First-principles data

compound & symmetry & functional & result \\
\hline
Pt3Ga2Al4 & P-3m1 & r²SCAN & net spin moment 0.00 Bohr magnetons per atom \\
Se center in Al28Ga20N48 at +1% lattice strain & - & HSE (32% exact exchange) & ΔE vs. unstrained binaries 8 meV per cation \\
KRaAs & F-43m & HSE & calculated minimum vertical gap between the valence and conduction bands 1.92 eV \\
CsRu4P3 & P4/mmm & r2SCAN+rVV10 & calculated Eg 0.00 eV \\
(010)-oriented Ba2ZnPN surface & C2/m & r2SCAN+rVV10 & surface energy per unit area 0.51 J/m2 \\
crystal of GaSe grown at anion share 0.9 and a temperature of 650 °C, with zinc doping of 10^17.2 per cm³ & - & r2SCAN & log10 hole carrier concentration (cm-3) 16.74; acceptor ionization energy 0.149 eV; thermodynamic supersaturation -0.164 eV \\
(100)-oriented PaC surface & Fm-3m & r2SCAN+rVV10 & WF 2.15 eV \\
Ba2EuO3 & P-3m1 & r²SCAN & formation energy -2.82 eV per atom \\